When manganese chromite (MnCr2O4) (Fd-3m, No. 227) is calculated with r²SCAN+U, the r2SCAN+U BTE phonon MFP at 50% thermal conductivity accumulation at 300 K is 162.2 nm, the 4-phonon to total scattering rate ratio τ_4ph⁻¹/τ_tot⁻¹ for heat-carrying modes (phonon BTE, r2SCAN+U, 300 K) is 3.6 % and the enhancement of lattice thermal conductivity by isotopic purification at 300 K (r2SCAN+U) is 0.78 %. We ran r²SCAN+U on Tm2CuO4 (P21/c) and found that its r2SCAN+U BTE phonon MFP at 50% thermal conductivity accumulation at 300 K is 39.3 nm and its 4-phonon to total scattering rate ratio τ_4ph⁻¹/τ_tot⁻¹ for heat-carrying modes (phonon BTE, r2SCAN+U, 300 K) is 5.3 %.